crystal & system & functional & remark & result \\
\hline
Zr–O bond cleavage in Zr(OH)3-OZr(OH)3 (a cluster model of ZrO2) by OH⁻ in aqueous solution & 6 extra explicit H2O, [etchant] = 1 M, hydrolysis pathway & r2SCAN-D4/SMD//B3LYP-D4 & this method missed its lab check; the metal has fewer neighbors than in many solids, so may react far more easily than its film; the metal may hold too few waters; ωB97M-V's barriers on metals are below measured ones; forms with a further bridge, which can be much lower, were left out & ΔG‡ at 25 °C (maximum rise in G from the reactants or any prior minimum) 41.5 kJ/mol; log₁₀(k_TST/s⁻¹) per bond (25 °C, [etchant] = 1 M) 5.5 \\
HF-mediated Ga–Sb bond scission in the GaSb model cluster Ga(OH)2(H2O)-SbH2 in water & 3 additional explicit water molecules, 1 M etchant, alternative to the lowest pathway found, incoming group binds to the metal first & ωB97M-V/C-PCM//B3LYP-D4 & this method missed its lab check; the metal has fewer neighbors than in many solids, so may react far more easily than its film; the metal may hold too few waters; ωB97M-V's barriers on metals are below measured ones & ΔG‡ at 25 °C (maximum rise in G from the reactants or any prior minimum) 123.1 kJ/mol \\
aqueous cleavage of the Ga-N bond of [Ga(OH)3-NH2]⁻ (a cluster model of GaN in an alkali) by F⁻ & explicit solvation by 3 further H2O, 1 mol dm⁻³ etchant, mechanism in which the metal first coordinates the new ligand & ωB97M-V/SMD//B3LYP-D4 & this method missed its lab check; continuum solvation is poor at so high a charge; the metal has fewer neighbors than in many solids, so may react far more easily than its film; the metal may hold too few waters; ωB97M-V's barriers on metals are below measured ones & ΔG‡ at 25 °C (maximum rise in G from the reactants or any prior minimum) 39.8 kJ/mol; log₁₀(k_TST/s⁻¹) per bond (25 °C, [etchant] = 1 M) 5.8 \\
the aqueous cleavage of the Zr-N bond of ZrF3-NH2 (a cluster model of the oxidised surface of a nitride of Zr) by HF & 3 further explicit waters, etchant at 1 mol/L, a path on which the metal first binds the new group & DLPNO-CCSD(T)/CBS//B3LYP-D4 plus ωB97M-V/SMD solvation & this method missed its lab check; the metal has fewer neighbors than in many solids, so may react far more easily than its film; the metal may hold too few waters; ωB97M-V's barriers on metals are below measured ones & ΔG‡ at 25 °C (maximum rise in G from the reactants or any prior minimum) 43.0 kJ/mol; log₁₀(k_TST/s⁻¹) per bond (25 °C, [etchant] = 1 M) 5.3 \\
the aqueous cleavage of the W-O bond of WO2(OH)-OWO2OH (a cluster model of WO3) by HCl & 3 further explicit waters, etchant at 1 mol/L, its parts already together, a path on which the metal first binds the new group & ωB97M-V/C-PCM//B3LYP-D4 & this method missed its lab check; the metal has fewer neighbors than in many solids, so may react far more easily than its film; the metal may hold too few waters; ωB97M-V's barriers on metals are below measured ones; forms with a further bridge, which can be much lower, were left out & ΔG‡ at 25 °C (maximum rise in G from the reactants or any prior minimum) 50.7 kJ/mol; log₁₀(k_TST/s⁻¹) per bond (25 °C, [preassociated etchant] = 1 M) 3.9 \\
HF/HCl attack on the Si–O bond of Si(NH2)2(OH)–OSiH3 (SiON cluster model) in water & associative route in 1 M pre-associated etchant with 3 extra explicit solvent waters, an alternative to the lowest-lying route located & ωB97M-V/SMD//B3LYP-D4 & this method missed its lab check & ΔG‡ at 25 °C (maximum rise in G from the reactants or any prior minimum) 40.0 kJ/mol \\
NH2O⁻ attack in aqueous solution that breaks the Si–Si bond of SiHF-Si on a (100)-type edge of a ten-atom silicon cage passivated with hydrogen & 1 M etchant, 3 more waters treated explicitly, associative channel, distinct from the lowest-lying path found & LC-ωPBE-D3(BJ)/SMD//B3LYP-D4 & this method missed its lab check; rough, as a constrained structure stands in for a saddle & ΔG‡ at 25 °C (maximum rise in G from the reactants or any prior minimum) 66.0 kJ/mol \\
Si-H bond of Si(SiH3)(OH)2-H, a model cluster for silicon, oxidized by aqueous H2O2 in the presence of HCl & +3 explicit H2O, [preassociated etchant] = 1 M, stepwise oxidation & r2SCAN-D4/SMD//B3LYP-D4 & this method missed its lab check & ΔG‡ at 25 °C (maximum rise in G from the reactants or any prior minimum) 63.2 kJ/mol; log₁₀(k_TST/s⁻¹) per bond (25 °C, [preassociated etchant] = 1 M) 1.7 \\
aqueous cleavage of the Ge-Ge bond of Ge(GeH3)2(OH)-GeH3 (a cluster model of germanium) by F⁻ with NH4⁺ & associative route in 1 M pre-associated etchant with 3 extra explicit solvent waters, an alternative to the lowest-lying route located & r2SCAN-D4/SMD//B3LYP-D4 & this method missed its lab check; rough, as a constrained structure stands in for a saddle; ωB97M-V's barriers for Ge and SiGe are far above those from measured etch rates & ΔG‡ at 25 °C (maximum rise in G from the reactants or any prior minimum) 121.8 kJ/mol \\
Si–Ge bond cleavage in SiH(GeH3)(OH)-GeH3 (a cluster model of SiGe) by NH2O⁻ in aqueous solution & with 3 extra explicit water molecules and 1 M etchant, via an associative route & ωB97M-V/SMD//B3LYP-D4 & this method missed its lab check; ωB97M-V's barriers for Ge and SiGe are far above those from measured etch rates & ΔG‡ at 25 °C (maximum rise in G from the reactants or any prior minimum) 37.2 kJ/mol; log₁₀(k_TST/s⁻¹) per bond (25 °C, [etchant] = 1 M) 6.3 \\
the aqueous oxidation of the Si-H bond of Si(SiH3)2F-H (a cluster model of silicon) by H2O2 with HCl & 3 further explicit waters, etchant at 1 mol/L, its parts already together, multistep oxidation & ωB97M-V/SMD//B3LYP-D4 & this method missed its lab check & ΔG‡ at 25 °C (maximum rise in G from the reactants or any prior minimum) 114.8 kJ/mol; log₁₀(k_TST/s⁻¹) per bond (25 °C, [preassociated etchant] = 1 M) -7.3 \\
the aqueous cleavage of the Ge-O bond of Ge(OH)3-OGe(OH)3 (a cluster model of GeO2) by acid hydrolysis with H3O⁺ & 6 further explicit waters, etchant at 1 mol/L, associative path & LC-ωPBE-D3(BJ)/SMD//B3LYP-D4 & this method missed its lab check; probably too high, as the hydronium must stay beside the bond & ΔG‡ at 25 °C (maximum rise in G from the reactants or any prior minimum) 48.7 kJ/mol; log₁₀(k_TST/s⁻¹) per bond (25 °C, [etchant] = 1 M) 4.3 \\
aqueous-phase hydrolysis of the Si-N linkage by water in the SiF3-N(CH3)SiH3 cluster representing SiCN & 3 additional explicit water molecules, pure water, associative pathway, not the lowest one found & PBE0-D3(BJ)/SMD//B3LYP-D4 & this method missed its lab check; rough, as a constrained structure stands in for a saddle; the vibrations don't confirm a saddle; a structure keeps a stray imaginary mode; ωB97M-V's Si-N barriers are far below those from measured etch rates & ΔG‡ at 25 °C (maximum rise in G from the reactants or any prior minimum) 46.0 kJ/mol \\
aqueous Si-Si bond cleavage of SiH2-Si by water with H3PO4 assisting, ten-atom silicon cage capped with H, edge site, as on the (100) face (cluster model) & 3 additional explicit water molecules, 1 M etchant, direct pathway without adduct formation & r2SCAN-D4/SMD//B3LYP-D4 & this method missed its lab check & ΔG‡ at 25 °C (maximum rise in G from the reactants or any prior minimum) 125.7 kJ/mol; log₁₀(k_TST/s⁻¹) per bond (25 °C, [etchant] = 1 M) -9.2 \\
hydrolysis of the Ge–O bond of Ge(OH)3-OSiH3 (a cluster model of SiGe oxide) in aqueous solution & 1 further explicit water, in pure water, an alternative to the lowest path found, associative path & ωB97M-V/C-PCM//B3LYP-D4 & this method missed its lab check & ΔG‡ at 25 °C (maximum rise in G from the reactants or any prior minimum) 80.6 kJ/mol \\
aqueous cleavage of the Si-P bond of SiH2(OH)-PH2 (a cluster model of phosphorus-doped silicon) by F⁻ with NH4⁺ & associative reaction path, 1 M etchant as a preformed complex, 3 added explicit waters & DLPNO-CCSD(T)/CBS//B3LYP-D4 plus ωB97M-V/SMD solvation & this method missed its lab check & ΔG‡ at 25 °C (maximum rise in G from the reactants or any prior minimum) 45.9 kJ/mol; log₁₀(k_TST/s⁻¹) per bond (25 °C, [preassociated etchant] = 1 M) 4.8 \\
the aqueous cleavage of the Si-N bond of Si(NH2)2(OH)-N(SiH3)2 (a cluster model of silicon nitride) by HO2⁻ (keeping its O-O bond) & 3 further explicit waters, etchant at 1 mol/L, associative path & ωB97M-V/C-PCM//B3LYP-D4 & this method missed its lab check; ωB97M-V's Si-N barriers are far below those from measured etch rates & ΔG‡ at 25 °C (maximum rise in G from the reactants or any prior minimum) 65.9 kJ/mol; log₁₀(k_TST/s⁻¹) per bond (25 °C, [etchant] = 1 M) 1.2 \\
the aqueous cleavage of the Si-C bond of SiF3-CH2OH (a cluster model of a low-k film, as made or after a plasma) by OH⁻ & 3 further explicit waters, etchant at 1 mol/L, an alternative to the lowest path found, associative path & ωB97M-V/SMD//B3LYP-D4 & this method missed its lab check & ΔG‡ at 25 °C (maximum rise in G from the reactants or any prior minimum) 142.2 kJ/mol \\
reaction in water of the OH⁻ anion with the silicon nitride model compound Si(NH2)3-NH2 to break the Si–N bond & no additional explicit waters, 1 M etchant, associative pathway & DLPNO-CCSD(T)/CBS//B3LYP-D4 plus ωB97M-V/SMD solvation & this method missed its lab check; with so few waters the barrier may be far off; ωB97M-V's Si-N barriers are far below those from measured etch rates & ΔG‡ at 25 °C (maximum rise in G from the reactants or any prior minimum) 76.5 kJ/mol; log₁₀(k_TST/s⁻¹) per bond (25 °C, [etchant] = 1 M) -0.6 \\
Si–N bond cleavage in Si(CH3)(NH2)2-NHSiH3 (SiCN cluster model) by HF with H3PO4 in aqueous solution & associative reaction path, 1 M etchant as a preformed complex, 3 added explicit waters & ωB97M-V/SMD//B3LYP-D4 & this method missed its lab check; probably overstates the barrier, as another protonated group would leave first; another of the molecules may react from a side branch more easily; ωB97M-V's Si-N barriers are far below those from measured etch rates & ΔG‡ at 25 °C (maximum rise in G from the reactants or any prior minimum) 43.0 kJ/mol; log₁₀(k_TST/s⁻¹) per bond (25 °C, [preassociated etchant] = 1 M) 5.3 \\
aqueous HF/H3O⁺ cleavage of the B-N bond of the B(NH2)(OH)-NHB(NH2)2 cluster, a model of boron nitride & associative reaction path, 1 M etchant as a preformed complex, 3 added explicit waters & PBE0-D3(BJ)/SMD//B3LYP-D4 & this method missed its lab check; probably overstates the barrier, as another protonated group would leave first; rough, as its top isn't a saddle & ΔG‡ at 25 °C (maximum rise in G from the reactants or any prior minimum) 60.7 kJ/mol; log₁₀(k_TST/s⁻¹) per bond (25 °C, [preassociated etchant] = 1 M) 2.2 \\
Si-O hydrolysis step in acidic wet etching of SiO2 (modeled by the Si(OSiH3)F2-OSiH3 cluster) with aqueous H3O⁺ & with 2 extra explicit water molecules and 1 M etchant, via an associative route & DLPNO-CCSD(T)/CBS//B3LYP-D4 plus ωB97M-V/SMD solvation & this method missed its lab check; a lower path may exist; probably too high, as the hydronium must stay beside the bond & ΔG‡ at 25 °C (maximum rise in G from the reactants or any prior minimum) 91.8 kJ/mol; log₁₀(k_TST/s⁻¹) per bond (25 °C, [etchant] = 1 M) -3.3 \\
Ti-O hydrolysis step in acidic wet etching of TiO2 (modeled by the Ti(OH)3-OTi(OH)3 cluster) with aqueous H3O⁺ & 1 explicit waters beyond the reactants, c(etchant) = 1 mol/L, hydrolysis & LC-ωPBE-D3(BJ)/SMD//B3LYP-D4 & this method missed its lab check; the metal has fewer neighbors than in many solids, so may react far more easily than its film; the metal may hold too few waters; with so few waters the barrier may be far off; ωB97M-V's barriers on metals are below measured ones; forms with a further bridge, which can be much lower, were left out & ΔG‡ at 25 °C (maximum rise in G from the reactants or any prior minimum) 44.6 kJ/mol; log₁₀(k_TST/s⁻¹) per bond (25 °C, [etchant] = 1 M) 5.0 \\
HF/H3PO4 attack on the Si–O bond of Si(NH2)(OH)2–OSiH3 (SiON cluster model) in water & associative reaction path, 1 M etchant as a preformed complex, 3 added explicit waters & PBE0-D3(BJ)/SMD//B3LYP-D4 & this method missed its lab check; probably overstates the barrier, as another protonated group would leave first & activation free energy at 25 °C (largest rise from the reactants or any earlier minimum, on or off the pathway) 53.7 kJ/mol; log₁₀(k_TST/s⁻¹) per bond (25 °C, [preassociated etchant] = 1 M) 3.4 \\
aqueous oxidation of the Ge-Ge bond of GeH3-GeH3 (a cluster model of germanium) by H2O2 with NH3 & extra explicit H2O: 3, etchant: 1 M and preassociated, oxidation: single-step & PBE0-D3(BJ)/SMD//B3LYP-D4 & this method missed its lab check; ωB97M-V's barriers for Ge and SiGe are far above those from measured etch rates & ΔG‡ at 25 °C (maximum rise in G from the reactants or any prior minimum) 133.5 kJ/mol; log₁₀(k_TST/s⁻¹) per bond (25 °C, [preassociated etchant] = 1 M) -10.6 \\
H-rich nitride or polysilazane cluster SiH2(NH2)-H: Si-H bond cleavage by aqueous HF2⁻ & with 3 extra explicit water molecules and 1 M etchant, via an associative route & r2SCAN-D4/SMD//B3LYP-D4 & this method missed its lab check; probably overstates the barrier, as another protonated group would leave first & ΔG‡ at 25 °C (maximum rise in G from the reactants or any prior minimum) 57.0 kJ/mol; log₁₀(k_TST/s⁻¹) per bond (25 °C, [etchant] = 1 M) 2.8 \\
Si-H bond cleavage in SiH(SiH3)F-H (Si cluster model) by aqueous F⁻ & with 3 extra explicit water molecules and 1 M etchant, via an associative route & ωB97M-V/SMD//B3LYP-D4 & this method missed its lab check & ΔG‡ at 25 °C (maximum rise in G from the reactants or any prior minimum) 92.0 kJ/mol; log₁₀(k_TST/s⁻¹) per bond (25 °C, [etchant] = 1 M) -3.3; decimal logarithm of the second-order Eyring rate coefficient per bond in dm³ mol⁻¹ s⁻¹ at 25 °C and infinite dilution -3.1 \\
aqueous cleavage of the Si-Si bond of Si(OH)-Si at a corner of a ten-atom cage cut from silicon and capped with H, as on a (111) face (a cluster model of silicon) by F⁻ with NH4⁺ & associative reaction path, 1 M etchant as a preformed complex, 3 added explicit waters & LC-ωPBE-D3(BJ)/SMD//B3LYP-D4 & this method missed its lab check & ΔG‡ at 25 °C (maximum rise in G from the reactants or any prior minimum) 89.1 kJ/mol; log₁₀(k_TST/s⁻¹) per bond (25 °C, [preassociated etchant] = 1 M) -2.8 \\
Si–Ge bond oxidation in SiH2(GeH3)-GeH3 (SiGe cluster model) by aqueous H2O2 & single-step oxidation, etchant concentration 1 mol L⁻¹, no added explicit H2O & ωB97M-V/SMD//B3LYP-D4 & this method missed its lab check; ωB97M-V's barriers for Ge and SiGe are far above those from measured etch rates & ΔG‡ at 25 °C (maximum rise in G from the reactants or any prior minimum) 163.6 kJ/mol; log₁₀(k_TST/s⁻¹) per bond (25 °C, [etchant] = 1 M) -15.9; decimal logarithm of the second-order Eyring rate coefficient per bond in dm³ mol⁻¹ s⁻¹ at 25 °C and infinite dilution -15.9 \\
the aqueous cleavage of the Ge-O bond of Ge(OH)3-OSiH3 (a cluster model of SiGe's oxide) by H3PO4 & 6 further explicit waters, etchant at 1 mol/L, an alternative to the lowest path found, associative path & r2SCAN-D4/SMD//B3LYP-D4 & this method missed its lab check & ΔG‡ at 25 °C (maximum rise in G from the reactants or any prior minimum) 40.1 kJ/mol \\
HF attack on the Si–H bond of SiF3-H in aqueous solution, with H3O⁺ present & associative reaction path, 1 M etchant as a preformed complex, 3 added explicit waters & PBE0-D3(BJ)/SMD//B3LYP-D4 & this method missed its lab check & ΔG‡ at 25 °C (maximum rise in G from the reactants or any prior minimum) 79.5 kJ/mol; log₁₀(k_TST/s⁻¹) per bond (25 °C, [preassociated etchant] = 1 M) -1.1 \\
HF2⁻-mediated Si–O bond scission in aqueous SiF3-OTi(OH)3 (a molecular model of titanium silicate) & with 3 extra explicit water molecules and 1 M etchant, via an associative route & ωB97M-V/C-PCM//B3LYP-D4 & this method missed its lab check; the metal has fewer neighbors than in many solids, so may react far more easily than its film; the metal may hold too few waters; forms with a further bridge, which can be much lower, were left out & ΔG‡ at 25 °C (maximum rise in G from the reactants or any prior minimum) 70.6 kJ/mol; log₁₀(k_TST/s⁻¹) per bond (25 °C, [etchant] = 1 M) 0.4 \\